DFT results

| formula | symmetry | system | functional | remark | result |
|---|---|---|---|---|---|
| Ru4Cu3Al7 | P4/mmm | - | PET-OMat-S (machine-learned potential) | - | compression modulus 157 GPa |
| Sc3P2 | Pnma | (010) surface plane, 7.5 Å thin film | MS-B86bl | - | electronic density of states near the Fermi level (within about 0.2 eV) 0.757 states/eV per atom |
| YSc3Zn8 | P3m1 | - | r2SCAN+SOC | - | electronic density of states near the Fermi level (within about 0.4 eV) 0.722 states/eV per atom |
| ScZr8 | P6/mmm | (10-10) surface plane, 22.3 Å thin film | r2SCAN | - | WF 4.21 eV |
| Hf3ZrS6Se2 | P3m1 | neutral Zr-on-Hf antisite (site 3 of 3), 36-atom cell | r2SCAN+D3(BJ) | - | avg. 1NN radial relaxation around the defect (+ outward, − inward) 0.019 angstrom; max. displacement of host atoms 0.020 angstrom |
| SrZn11 | I41/amd | Ag_Zn (site 3 of 3), substitution level 1/22 | PET-OMat-S (machine-learned potential) | - | energy of substitution 0.01 eV |
| Zr3Ta2C5 | C2/m | - | AM05 | doubtful: it includes the strain energy of another functional's geometry | formation enthalpy -0.89 eV/atom |
| Ca3Mg5C16 | Fmmm | - | PET-OMAD-S (machine-learned potential) | - | formation enthalpy 0.36 eV/atom |
| Hf2Ni3Cu4 | C2/m | (001) surface plane, 18.1 Å thin film | r2SCAN | - | average nearest-neighbor distance 2.485 angstrom; distance between the top and bottom atomic planes of the slab 16.24 angstrom; minimum interatomic distance 2.356 angstrom |
| Co2Sn3 | P63/mmc | - | r2SCAN+rVV10 | - | formation enthalpy 0.08 eV/atom |
| Nb3Ru4Ga | R-3m | neutral Nb_Ga, 32-atom supercell | r2SCAN | - | max. displacement of host atoms 0.113 angstrom |
| SrPdP | P213 | (001) surface, 9.5 Å film | PBEsol | - | surface energy σ 1.05 J/m^2 |
| infinite-layer LaNiO2 | - | Al_Ni, substitution level 1/8 | HSE06 | - | electronic density of states near the Fermi level (within about 0.4 eV) 0.061 states/eV per atom; spin polarisation in the vicinity of the Fermi level -12.99 %; total magnetic moment per cell 1.917 μ_B; maximum site-projected spin moment 1.354 μ_B |
| ZrTi3N4 | Pmmm | Hf substituting for Ti (site 1 of 2), 1 in 12 | r2SCAN | - | a 3.079 angstrom; b-axis lattice constant 4.370 angstrom; c lattice constant 6.167 angstrom; ⟨d_NN⟩ (dopant site, 6-fold coordination) 2.199 angstrom; change in cell volume per atom 1.294 % |
| Hg6SeTe5 | P2 | Cd substituting for Hg (site 3 of 4), 1 in 12 | HSE06 | - | calculated largest energy gap near the Fermi level 1.199 eV; calculated ε(lowest unoccupied) − ε(highest occupied) 1.199 eV |
| Y6Au5Sn | Cmmm | - | HISS | - | calculated band gap 0.00 eV |
| CaNi4O8 | R-3m | S_O (site 1 of 2), substitution level 1/16 | optPBE-vdW | doubtful: it includes the strain energy of another functional's geometry | energy of substitution 1.03 eV |
| Pt3Cu2 | P4/m | (110) surface, 12.9 Å film | r2SCAN | - | average nearest-neighbor distance 2.606 angstrom; distance between the top and bottom atomic planes of the slab 11.85 angstrom; minimum interatomic distance 2.506 angstrom |
| HfGeO4 | P-421m | (100) surface plane, 9.2 Å thin film | r2SCAN | - | EA 3.93 eV |
| CdAc2O4 | Fmmm | - | r2SCAN | - | volume 16.9 Å³ per atom |
| Ba6Os2N6O | R-3 | - | SevenNet-0 (machine-learned potential) | - | formation enthalpy -0.83 eV/atom |
| IrAgCu6 | P4/mmm | neutral Cu_Ir, 32-atom cell, μ_i = μ_i(pure element) | LDA | doubtful: it includes the strain energy of another functional's geometry | formation energy E_f -0.53 eV |
| LiOH | P4/nmm | neutral O_i, 48-atom supercell | r2SCAN+D3(BJ) | - | max. displacement of host atoms 0.877 angstrom |
| Pt2SeS | P4/mmm | - | LDA | doubtful: it includes the strain energy of another functional's geometry | E_mix (ref. PtS and PtSe, both Fm-3m) 36.56 meV/atom |